According to HSE06, a randomly substituted solid solution of InxGa1−xSe (x = 0.104) (P6_3/mmc, hexagonal) has a theoretical band gap with SOC of 1.77 eV and a theoretical bandgap bowing coefficient b of 0.23 eV.
According to r2SCAN, a (100)-oriented surface of monoclinic MnFeSi2 (P2_1, monoclinic) (top layer Mn, then Si) has an electron work function of 4.3 eV.
At the r²SCAN+rVV10 with HSE06 band edges level, a substitutional germanium impurity at the phosphorus site in orthorhombic SiP2 (Pbam, orthorhombic) (site 4h at 0.11 0.61 0.5) (remark: further charges may be stable) shows a full width at half maximum of the emission band at room temperature for electron capture at charge 0 of 0.30 eV.
At the r2SCAN level, a (010)-oriented surface of orthorhombic Ti2BN (Cmcm, orthorhombic) (top layer TiN, then TiN and, on the other side, top layer Ti, then B) shows an averaged surface energy E_surf of 2.01 J/m2 and a tensile surface stress averaged over both faces and all in-plane directions of 4.4 N/m.
At the r2SCAN level, a (10-11)-oriented surface of rhombohedral Sc2SeS (R3m, rhombohedral) (top layer Se, then Sc and, on the other side, top layer S, then Sc) shows an averaged surface energy E_surf of 1.06 J/m2 and a tensile surface stress averaged over both faces and all in-plane directions of 0.6 N/m.
According to r²SCAN+rVV10, a (0001)-oriented surface of 1T-TiTe2 (P-3m1, trigonal) (top layer Te, then Ti) has a vertical relaxation of surface tellurium (negative towards the centre of the slab) of 0.04 Å.
At the r2SCAN level, the (0001) surface of CaHgPb (P63/mmc) (ending in HgPb over Ca) shows an electron work function of 4.4 eV.
At the r2SCAN level, a (10-11)-oriented surface of trigonal Co2Ni7 (P-31m, trigonal) (top layer CoNi2, then 3 Ni) shows an electron work function of 4.5 eV.